With r2SCAN+rVV10, we obtain for a shorted capacitor of wurtzite Al0.67Sc0.33N (0001) between Al(111) electrodes (12 cation planes thick, ordered alloy with zigzag chains of the rarer cation, fcc Al strained to fit the film, abrupt single-domain model, planes counted from the interface that the polarization points away from) (remark: not checked against measurements; an electrode reconstructed) an out-of-plane polar off-centering of cations relative to anions in cation plane 7 of 0.51 Å, an out-of-plane polar off-centering of cations relative to anions in cation plane 8 of 0.51 Å, an out-of-plane polar off-centering of cations relative to anions in cation plane 9 of 0.51 Å, an out-of-plane polar off-centering of cations relative to anions in cation plane 10 of 0.50 Å, an out-of-plane polar off-centering of cations relative to anions in cation plane 11 of 0.50 Å and an out-of-plane polar off-centering of cations relative to anions in cation plane 12 of 0.55 Å.
With CCSD(T)//ωB97X-D3(BJ), we obtain for gaseous Mo(O2CH)2 (name: bis(formato)molybdenum) (remark: not checked against measurements; spin-contaminated) an E(neutral) − E(anion) with both at the neutral equilibrium geometry of 0.43 eV.